compound, symmetry, method, result, experiment
YAu2Zn9, No. 141, r2SCAN, "ħω_p 4.16 eV; v_F,rms 7.05 ×10⁵ m/s; product of electrical resistivity ρ and carrier mean free path λ 21.5 ×10⁻¹⁶ Ω m²; smallest intraband plasma frequency 3.67 eV; ħω_p (max) 4.39 eV; ρ × λ (best axis) 19.9 ×10⁻¹⁶ Ω m²", -
Ca2RhAl3, No. 166, r2SCAN, "ħω_p 4.44 eV; v_F,rms 5.75 ×10⁵ m/s; product of electrical resistivity ρ and carrier mean free path λ 15.5 ×10⁻¹⁶ Ω m²; smallest intraband plasma frequency 4.42 eV; ħω_p (max) 4.48 eV; ρ × λ (best axis) 15.4 ×10⁻¹⁶ Ω m²", -
BaHfPt, No. 129, r2SCAN, "ħω_p 3.48 eV; v_F,rms 3.68 ×10⁵ m/s; product of electrical resistivity ρ and carrier mean free path λ 15.7 ×10⁻¹⁶ Ω m²; smallest intraband plasma frequency 3.12 eV; ħω_p (max) 3.64 eV; ρ × λ (best axis) 14.4 ×10⁻¹⁶ Ω m²", -
Au2Zn3Al, Cmcm, r2SCAN, "ħω_p 5.31 eV; v_F,rms 9.66 ×10⁵ m/s; product of electrical resistivity ρ and carrier mean free path λ 17.9 ×10⁻¹⁶ Ω m²; smallest intraband plasma frequency 3.88 eV; ħω_p (max) 7.38 eV; ρ × λ (best axis) 9.82 ×10⁻¹⁶ Ω m²", -
YPtGe, No. 187, r2SCAN, "ħω_p 4.78 eV; v_F,rms 5.96 ×10⁵ m/s; product of electrical resistivity ρ and carrier mean free path λ 14.3 ×10⁻¹⁶ Ω m²; smallest intraband plasma frequency 4.17 eV; ħω_p (max) 5.81 eV; ρ × λ (best axis) 8.47 ×10⁻¹⁶ Ω m²", -
YbMgCd2, No. 225, r2SCAN, "ħω_p 4.43 eV; v_F,rms 4.82 ×10⁵ m/s; product of electrical resistivity ρ and carrier mean free path λ 12.8 ×10⁻¹⁶ Ω m²", -
Rb, No. 225, r2SCAN, "ħω_p 3.87 eV; v_F,rms 8.08 ×10⁵ m/s; product of electrical resistivity ρ and carrier mean free path λ 26.5 ×10⁻¹⁶ Ω m²", "Rb (Im-3m): plasma energy = 3.65 eV (from optical plasma edge, core polarisation neglected)"
Ba2PtZn2, No. 12, r2SCAN, "ħω_p 2.77 eV; v_F,rms 4.02 ×10⁵ m/s; product of electrical resistivity ρ and carrier mean free path λ 27.8 ×10⁻¹⁶ Ω m²; smallest intraband plasma frequency 2.47 eV; ħω_p (max) 3.13 eV; ρ × λ (best axis) 22.9 ×10⁻¹⁶ Ω m²", -
LaMgSn2, P4/mmm, r2SCAN, "ħω_p 6.14 eV; v_F,rms 8.63 ×10⁵ m/s; product of electrical resistivity ρ and carrier mean free path λ 12.2 ×10⁻¹⁶ Ω m²; smallest intraband plasma frequency 5.24 eV; ħω_p (max) 6.54 eV; ρ × λ (best axis) 11.0 ×10⁻¹⁶ Ω m²", -
La2Ir3GaAl4, No. 115, r2SCAN, "ħω_p 3.93 eV; v_F,rms 4.09 ×10⁵ m/s; product of electrical resistivity ρ and carrier mean free path λ 13.6 ×10⁻¹⁶ Ω m²; smallest intraband plasma frequency 2.59 eV; ħω_p (max) 4.45 eV; ρ × λ (best axis) 10.9 ×10⁻¹⁶ Ω m²", -
TiRhIrGa, No. 216, r2SCAN, "ħω_p 3.06 eV; v_F,rms 3.46 ×10⁵ m/s; product of electrical resistivity ρ and carrier mean free path λ 18.8 ×10⁻¹⁶ Ω m²; degree of spin polarization of the current 61 %", -
Ta4FeRu3, I4/mmm, r2SCAN, "ħω_p 4.18 eV; v_F,rms 3.93 ×10⁵ m/s; product of electrical resistivity ρ and carrier mean free path λ 12.6 ×10⁻¹⁶ Ω m²; smallest intraband plasma frequency 3.56 eV; ħω_p (max) 4.46 eV; ρ × λ (best axis) 11.0 ×10⁻¹⁶ Ω m²", -
PdAsS, Pca21, r2SCAN, "ħω_p 3.37 eV; v_F,rms 3.84 ×10⁵ m/s; product of electrical resistivity ρ and carrier mean free path λ 18.3 ×10⁻¹⁶ Ω m²; smallest intraband plasma frequency 2.91 eV; ħω_p (max) 3.99 eV; ρ × λ (best axis) 14.2 ×10⁻¹⁶ Ω m²", -
La2Ir2Al, No. 64, r2SCAN, "ħω_p 3.20 eV; v_F,rms 3.32 ×10⁵ m/s; product of electrical resistivity ρ and carrier mean free path λ 17.3 ×10⁻¹⁶ Ω m²; smallest intraband plasma frequency 2.72 eV; ħω_p (max) 3.81 eV; ρ × λ (best axis) 13.1 ×10⁻¹⁶ Ω m²", -
Nd2Zn17, No. 166, r2SCAN, "ħω_p 4.14 eV; v_F,rms 7.27 ×10⁵ m/s; product of electrical resistivity ρ and carrier mean free path λ 21.7 ×10⁻¹⁶ Ω m²; smallest intraband plasma frequency 4.09 eV; ħω_p (max) 4.24 eV; ρ × λ (best axis) 21.3 ×10⁻¹⁶ Ω m²", -
Ba2MgRuO6, No. 225, r2SCAN, "ħω_p 1.41 eV; v_F,rms 1.34 ×10⁵ m/s; product of electrical resistivity ρ and carrier mean free path λ 34.6 ×10⁻¹⁶ Ω m²; degree of spin polarization of the current 100 %", -
La2Rh2PtSi3, No. 38, r2SCAN, "ħω_p 3.24 eV; v_F,rms 4.30 ×10⁵ m/s; product of electrical resistivity ρ and carrier mean free path λ 21.4 ×10⁻¹⁶ Ω m²; smallest intraband plasma frequency 2.86 eV; ħω_p (max) 3.46 eV; ρ × λ (best axis) 18.3 ×10⁻¹⁶ Ω m²", -
Ir4Ga8B, No. 142, r2SCAN, "ħω_p 1.95 eV; v_F,rms 2.69 ×10⁵ m/s; product of electrical resistivity ρ and carrier mean free path λ 37.5 ×10⁻¹⁶ Ω m²; smallest intraband plasma frequency 1.34 eV; ħω_p (max) 2.20 eV; ρ × λ (best axis) 29.9 ×10⁻¹⁶ Ω m²", -
Fe4Rh5In, No. 123, r2SCAN, "ħω_p 3.17 eV; v_F,rms 3.04 ×10⁵ m/s; product of electrical resistivity ρ and carrier mean free path λ 19.1 ×10⁻¹⁶ Ω m²; smallest intraband plasma frequency 0.49 eV; ħω_p (max) 3.87 eV; ρ × λ (best axis) 12.9 ×10⁻¹⁶ Ω m²", -
Mn6Ga5Al, No. 65, r2SCAN, "ħω_p 3.50 eV; v_F,rms 4.45 ×10⁵ m/s; product of electrical resistivity ρ and carrier mean free path λ 19.5 ×10⁻¹⁶ Ω m²; smallest intraband plasma frequency 2.88 eV; ħω_p (max) 4.42 eV; ρ × λ (best axis) 12.5 ×10⁻¹⁶ Ω m²", -
NbNi9Sn2, No. 123, r2SCAN, "ħω_p 1.94 eV; v_F,rms 2.23 ×10⁵ m/s; product of electrical resistivity ρ and carrier mean free path λ 31.0 ×10⁻¹⁶ Ω m²; smallest intraband plasma frequency 1.12 eV; ħω_p (max) 2.24 eV; ρ × λ (best axis) 24.0 ×10⁻¹⁶ Ω m²", -
SrY2Sn9, No. 123, r2SCAN, "ħω_p 6.28 eV; v_F,rms 9.12 ×10⁵ m/s; product of electrical resistivity ρ and carrier mean free path λ 12.1 ×10⁻¹⁶ Ω m²; smallest intraband plasma frequency 6.27 eV; ħω_p (max) 6.29 eV; ρ × λ (best axis) 11.9 ×10⁻¹⁶ Ω m²", -
Ca3LuTi4O12, No. 6, r2SCAN+U, "ħω_p 1.78 eV; v_F,rms 2.90 ×10⁵ m/s; product of electrical resistivity ρ and carrier mean free path λ 45.2 ×10⁻¹⁶ Ω m²; smallest intraband plasma frequency 1.64 eV; ħω_p (max) 1.86 eV; ρ × λ (best axis) 42.3 ×10⁻¹⁶ Ω m²", -
LiRhAl2, No. 225, r2SCAN, "ħω_p 7.39 eV; v_F,rms 8.99 ×10⁵ m/s; product of electrical resistivity ρ and carrier mean free path λ 8.32 ×10⁻¹⁶ Ω m²", -
Au8Zn2Al3, No. 65, r2SCAN, "ħω_p 6.72 eV; v_F,rms 10.2 ×10⁵ m/s; product of electrical resistivity ρ and carrier mean free path λ 12.1 ×10⁻¹⁶ Ω m²; smallest intraband plasma frequency 6.01 eV; ħω_p (max) 7.84 eV; ρ × λ (best axis) 9.33 ×10⁻¹⁶ Ω m²", -
Zr3PtAl3, No. 63, r2SCAN, "ħω_p 3.65 eV; v_F,rms 4.18 ×10⁵ m/s; product of electrical resistivity ρ and carrier mean free path λ 16.1 ×10⁻¹⁶ Ω m²; smallest intraband plasma frequency 2.03 eV; ħω_p (max) 5.41 eV; ρ × λ (best axis) 7.50 ×10⁻¹⁶ Ω m²", -
Ba2Pt4SnBi3, No. 115, r2SCAN+rVV10, "ħω_p 3.95 eV; v_F,rms 5.20 ×10⁵ m/s; product of electrical resistivity ρ and carrier mean free path λ 17.6 ×10⁻¹⁶ Ω m²; smallest intraband plasma frequency 2.30 eV; ħω_p (max) 4.56 eV; ρ × λ (best axis) 13.8 ×10⁻¹⁶ Ω m²", -
Fe5Pt6Al, No. 65, r2SCAN, "ħω_p 5.34 eV; v_F,rms 5.33 ×10⁵ m/s; product of electrical resistivity ρ and carrier mean free path λ 12.2 ×10⁻¹⁶ Ω m²; smallest intraband plasma frequency 5.19 eV; ħω_p (max) 5.49 eV; ρ × λ (best axis) 10.9 ×10⁻¹⁶ Ω m²", -
La2MgPd3Ga4, P-4m2, r2SCAN, "ħω_p 4.21 eV; v_F,rms 4.72 ×10⁵ m/s; product of electrical resistivity ρ and carrier mean free path λ 13.9 ×10⁻¹⁶ Ω m²; smallest intraband plasma frequency 2.63 eV; ħω_p (max) 4.81 eV; ρ × λ (best axis) 10.8 ×10⁻¹⁶ Ω m²", -
InTi4Te8, No. 166, r2SCAN+rVV10, "ħω_p 1.68 eV; v_F,rms 2.73 ×10⁵ m/s; product of electrical resistivity ρ and carrier mean free path λ 50.7 ×10⁻¹⁶ Ω m²; smallest intraband plasma frequency 0.68 eV; ħω_p (max) 2.00 eV; ρ × λ (best axis) 36.1 ×10⁻¹⁶ Ω m²", -
La2YAl, P4mm, r2SCAN, "ħω_p 2.95 eV; v_F,rms 3.85 ×10⁵ m/s; product of electrical resistivity ρ and carrier mean free path λ 24.7 ×10⁻¹⁶ Ω m²; smallest intraband plasma frequency 1.35 eV; ħω_p (max) 3.49 eV; ρ × λ (best axis) 18.3 ×10⁻¹⁶ Ω m²", -
La8Ru3Ir, Cm, r2SCAN, "ħω_p 1.61 eV; v_F,rms 2.21 ×10⁵ m/s; product of electrical resistivity ρ and carrier mean free path λ 45.4 ×10⁻¹⁶ Ω m²; smallest intraband plasma frequency 1.35 eV; ħω_p (max) 1.83 eV; ρ × λ (best axis) 38.4 ×10⁻¹⁶ Ω m²", -